Calculated properties

We ran DFT (PBE) on the (110) surface of Fe2CoPd (P4/mmm) (7.6 Å film) and found that its net spin moment is 1.96 Bohr magnetons per atom. We ran DFT (PBEsol) on the (010) surface of VTaO4 (Cmmm) (6.7 Å film) and found that its DOS within ~0.2 eV of E_F is 0.469 states/eV per atom, its electron spin polarization in an energy window around E_F is 99.97 % and its maximum atom-resolved spin moment is 1.353 Bohr magnetons. When the (001) facet of lanthanum tantalate (LaTaO4) (No. 12) (thickness t = 14.2 Å) is calculated with revPBE (remark: doubtful: it includes the strain energy of another functional's geometry), the specific surface energy is 0.84 J m⁻². We ran DFT (PBEsol) on a TiNiSi2(001) slab (No. 59) (thickness t = 4.8 Å) and found that its electron work function is 3.95 eV. We ran DFT (PBEsol) on PtNiSi2 (Pmc21) (remark: doubtful: it includes the strain energy of another functional's geometry) and found that its E_form is -0.64 eV atom⁻¹. When a substitutional tantalum impurity at the niobium site (Ta_Nb) in HfNbCN (No. 160) (1 of 7 replaced) is calculated with DFT (PBEsol), the DOS within ~0.4 eV of E_F is 0.306 states/eV per atom. We ran DFT (LDA) on a MgCdZnO3(11-20) slab (No. 156) (thickness t = 9.4 Å) (remark: doubtful: it includes the strain energy of another functional's geometry) and found that its specific surface energy is 1.64 J m⁻². We ran DFT (PBE) on a face-centered cubic platinum(001) slab (thickness t = 17.6 Å) (remark: doubtful: it includes the strain energy of another functional's geometry) and found that its specific surface energy is 1.84 J m⁻². Experiment gives Pt (Fm-3m) a mean surface energy of 2.28 J/m² (solid at melting point). When a γ-titanium aluminide(110) slab (thickness t = 10.0 Å) is calculated with DFT (LDA), the electron work function is 4.17 eV. We ran DFT (LDA) on a Hg2STe(11-20) slab (No. 160) (thickness t = 8.8 Å) (remark: doubtful: it includes the strain energy of another functional's geometry) and found that its specific surface energy is 0.23 J m⁻². When a neutral magnesium vacancy defect (Vac_Mg) in Mg2SSe (No. 166) (cell size N_atoms = 28) is calculated with PW91 (remark: doubtful), the net μ_spin per cell is 0.152 Bohr magnetons and the maximum atom-resolved spin moment is 0.027 Bohr magnetons. When an antifluorite magnesium germanide(111) slab (No. 225) (thickness t = 7.3 Å) is calculated with DFT (PBEsol), the electron affinity χ is 2.76 eV. We ran DFT (PBEsol) on Ag substituting for In in In (Im-3m) (1 in 32) (remark: doubtful) and found that its DOS within ~0.4 eV of E_F is 0.475 states/eV per atom. When a neutral oxygen vacancy defect (Vac_O) (site 1 of 2) in GaAl3O6 (No. 146) (relative to the pure elements, supercell of 40 atoms) is calculated with DFT (PBE), the formation energy E_f is 5.29 eV. When Ge substituting for Ga (site 1 of 3) in In2Ga3AlAs6 (Pm) (1 in 6) is calculated with PET-OMat-S (machine-learned potential), the substitution energy is 0.93 eV. When a neutral arsenic vacancy defect (Vac_As) (next to 3 B and 1 In) in InGaBAs3 (No. 156) (relative to the pure elements, supercell of 24 atoms) is calculated with PET-MAD-S 1.6 (machine-learned potential), the formation energy E_f is 1.84 eV.